Calculated properties

Within B3LYP-D4/C-PCM with 12 explicit outer waters, [Ag(HSO$_{4}$)(H$_{2}$O)$_{3}$] in aqueous solution (roughly tetrahedral, singlet, ligand bound by 1 sulfuryl O, protonated at sulfuryl O; ligand, in any protonation state: sulfate) is found to have a mean bond length from Ag to the ligand's sulfuryl O of 2.647 Å, an average Ag–O distance to the coordinated water molecules of 2.384 Å, a number of hydrogen bonds accepted from the solute by outer-shell water molecules of 5 and a H-bond count with outer waters (solute as acceptor) of 4.